First-principles data

When orthorhombic TaVGe [Imma, #74] is calculated with GGA-PBEsol, the cell volume per atom is 14.7 Å³/atom.

We ran DFT-LDA on a neutral missing Ge atom (V(Ge)) (site 3 of 10) in rhombohedral Ge₅Si₂ [R3m, #160] (in the silicon-rich limit, using a cell of 42 atoms) (remark: doubtful: it includes the strain energy of another functional's geometry) and found that its ΔE_f is 2.78 eV.

When a film with its surfaces parallel to the (110) planes of NbRhAl₂ (roughly 8 angstroms thick, using the ordered phase's crystallographic axes) is calculated with r²SCAN, the work function φ is 4.41 eV.

When the tetragonal BaRh₂GeP(100) surface [I4mm, #107] (4.0 Å thick film) is calculated with vdW-DF3-opt1, the work function φ is 4.31 eV.